First-principles data

PET-OMat-S (machine-learned potential) gives Ni4GeSi3 (R3) (-1.5% biaxial strain in the (10-10) plane) an E_strained − E_unstrained of 2.892 meV/atom and an average of the two in-plane principal stresses (tension taken as positive) of -2.640 GPa. GGA-PBEsol gives HgZn2SeTe2 (P3m1, trigonal) a cell volume per atom of 28.1 Å^3/atom. optB88-vdW gives SrZrO3 (Pm-3m, cubic) (keeping the SrTiO3 lattice) (remark: doubtful) a hole effective mass (harmonic mean over directions) of 0.575 m_0. rigid-ion Morse (force field) predicts that Ba2SrTi3O9 (Cm, monoclinic) (under biaxial strain of -0.5% in the (001) plane) (remark: doubtful) has a cell volume per atom of 12.5 Å^3/atom. LDA gives MgCdZnO3 (Cm) (+0.5% biaxial strain in the (001) plane) a cell volume per atom of 13.0 Å^3/atom. PET-OMat-S (machine-learned potential) gives 2H-Ag a wavenumber of the lowest-lying optical phonon at the Brillouin zone centre (negative if imaginary) of 66.01 cm⁻¹. Measurements on MnB (Pnma) at ambient pressure find a saturation moment per atom of 0.96 μB. GGA-PBEsol gives beta-MnB (1.5 GPa) a net magnetization of 0.89 μ_B/atom. GGA-PBEsol gives a two-dimensional (2D) nanosheet of WSeTe (-1.2% in-plane biaxial strain) a calculated energy band gap of 1.27 eV.